| Compound | Space group | Case | Theory | Remark | Result |
|---|---|---|---|---|---|
| uncoated RuAl(110) substrate | - | ordered monolayer of the carboxylic acid C8H8O2 (R-COOH → RCOO* + ½ H2, R = benzyl) | r2SCAN+rVV10 on rev-vdW-DF2 geometries | not checked against measurements; r2SCAN+rVV10's magnetism here may be an artefact; a small difference, which magnifies errors; at one density or more, a ring has leant over, and binds through its carbons | reaction energy per added molecule (on going from 3.19 to 3.99 per nm², negative if favourable) -0.6 eV |
| fluorinated monoclinic HfO$_{2}$(001) surface with 7.6 bridging F atoms per nm² | - | Ti atom (bonded to 4 Cl, and to O of the surface) of intact adsorbed TiCl4, surface concentration Γ = 0.95 nm⁻² | HSE06 ΔSCF on r2SCAN+rVV10 geometries | not checked against measurements; one of several forms of this termination; the surface is metastable, as it has a lower form; less sure, as electrons probably drifted into a level that the hole pulls down; less sure for a transition metal in a compound | core-level Ti 2p3/2 binding-energy shift (relative to Ti bonded to 4 Cl in gaseous TiCl4) -0.83 eV |
| nitrided 4H-SiC/SiO$_{2}$ stack with (0001) and (000-1) interfaces | - | Si atom (bonded to 2 O at 1.57 to 1.61 Å, 1 H at 1.67 Å and 1 N at 1.68 Å; bonded to the added H; 1.5 Å into the amorphous SiO2 from the interface at the Si face (0001) of 4H-SiC) at an O vacancy with added H (charge +1; 0.8 Å into the amorphous SiO2 from the interface at the Si face (0001) of 4H-SiC) in a stack | HSE06 ΔSCF | atoms' shifts narrowly missed their lab check; one small model of the interface; a lower structure may be missing; the frozen core made Si's shifts 12% too large in test molecules | core-level Si 2p binding-energy shift (relative to the same atom without the defect) 0.95 eV |
| a-Ga-Zn-O (cation ratio Ga:Zn = 1:1) | - | Zn atom (bonded to 4 O; 3.78 Å from the defect) at an O vacancy (charge +2; the missing O was bonded to 2 Ga and 1 Zn; nearest metals Ga at 3.0 Å, Zn at 3.0 Å, Ga at 3.0 Å, Ga at 3.0 Å and Ga at 3.7 Å) | HSE06 on r2SCAN geometries | such values missed their lab check; a learned potential made the glass; includes a lasting rearrangement of the glass | quadrupole coupling C_Q of ⁶⁷Zn 13.9 MHz |
| gaseous SiCl2(OH)2 | - | - | ωB97X-D3(BJ) | - | dipole moment 0.47 D |
| OH-terminated amorphous Al$_{2}$O$_{3}$ (7.2 OH nm⁻²) | - | C atom (bonded to 3 H and C; one of 4 alike) of intact adsorbed SiH2(NEt2)2, surface concentration Γ = 0.45 nm⁻² | r2SCAN ΔSCF on r2SCAN+rVV10 geometries | its lab check passed, but had no case like this; one small patch, and a learned potential made the glass; the surface is metastable, as it has a lower form | core-level C 1s binding energy (from the vacuum level of the adsorbate-free surface, calibrated to one measured line) 290.15 eV |
| reaction Ru(cymene)(chd)* → Ru(cyclo[CH2CHCHCHCHCH])(cymene)* + H* on Ru(10-15) precovered with 0.6 cymene per nm² | - | 1.69 nm² cell, chd: 1,3-cyclohexadiene, cymene: p-cymene | harmonic transition-state theory on rev-vdW-DF2 | this method missed its lab check on clean surfaces' barriers; the barrier may be far too high, as the path may not begin at the reactant's lowest pose; the layer rearranges into a higher form than its reference, and a lower one may exist; the search may have missed a lower arrangement of the layer; may be too fast, as any rise to the separated fragments isn't counted | log10 of the reaction probability per collision from the gas (300 °C, if the layer doesn't block it) 0.0 |
| the aqueous cleavage of the Ti-O bond of Ti(OH)3-OSi(OH)3 (a cluster model of a silicate of Ti) by HF2⁻ | - | 3 further explicit waters, etchant at 1 mol/L, a path on which the metal first binds the new group | r2SCAN-D4/SMD//B3LYP-D4 | this method missed its lab check; includes the metal's uptake of water; the metal may hold too few waters; forms with a further bridge, which can be much lower, were left out | Gibbs energy of the third transition state relative to the separated reactants (H transfer, 25 °C) -46.4 kJ/mol |
| bare hexagonal La$_{2}$O$_{3}$(0001) surface | - | F atom (in F5Mo; bonded to Mo, and to 2 La of the surface; F-Mo 2.07 Å, F-surface La 2.70 to 2.71 Å) of reacted MoF6 (split into F5MoO (with O from the slab, on La) and F (on La)), surface concentration Γ = 0.83 nm⁻² | r2SCAN on r2SCAN+rVV10 geometries | other products may be lower; a little less sure, as it converged slowly | Bader charge of F (with the core hole, counting its charge) -0.03 e; adsorbate's gain of Bader electrons with the core hole (which overstates the charge transfer) 0.30 |
| ordered Hf$_{0.5}$Zr$_{0.5}$O$_{2}$ | Pc, monoclinic | defect pair of fluorine at the oxygen position and lanthanum at the hafnium position, polar orthorhombic phase, Hf and Zr in alternate (001) planes, charge -1, spin 1/2, on the O site with 1 Hf and 2 Zr at a mean 2.11 Å, about C1 symmetry, nucleus: Hf with 7 O at 2.05 to 2.23 Å, 3.38 Å from the atom with the most spin | PBEsol on HSE06 geometries | - | net spin on the atom (in its Voronoi cell) 0.022 electrons |
| bilayer of MoSiGeN4 (N-Si-N-Mo-N-Ge-N from the bottom) in AbBcBbA BaAcAaB stacking | - | bottom-up stacking notation, uppercase anions | HSE06-D3(BJ) on r2SCAN+rVV10 geometries | not checked against measurements | electrostatic potential step (vacuum above minus below) -1134.4 mV |
| C-type Y$_{2}$O$_{3}$ | - | defect pair of hafnium at the yttrium position and an oxygen interstitial, Y site (6 × O, 2.25–2.33 Å), q = -1 | r2SCAN | such values missed their lab check | initial-state O 1s binding-energy shift from the perfect crystal (one atom 3.4 Å from the defect's centre) -0.38 eV; initial-state O 1s binding-energy shift from the perfect crystal (one atom 3.5 Å from the defect's centre, the lower in value of 2 sorts there) -0.55 eV; initial-state O 1s binding-energy shift from the perfect crystal (one atom 3.5 Å from the defect's centre, the higher in value of 2 sorts there) -0.45 eV; initial-state O 1s binding-energy shift from the perfect crystal (one atom 5.0 Å from the defect's centre) -0.40 eV; initial-state O 1s binding-energy shift from the perfect crystal (one atom 5.3 Å from the defect's centre) -0.41 eV |